Simulation summary

Formula	Space group	Functional	Elastic constant C33 [GPa]	Elastic constant C44 [GPa]	Poisson's ratio (Hill average)	Longitudinal speed of sound in a polycrystal [km/s]	Transverse speed of sound in a polycrystal [km/s]	Elastic Debye temperature [K]
BiNa₃S₄	I-42m, #121	DFT-PBEsol	21.78	7.61	0.401	3.135	1.275	139.1
Ag₂Cl₆GePb	R3, #146	DFT-PBEsol	26.32	5.05	0.420	2.508	0.931	106.5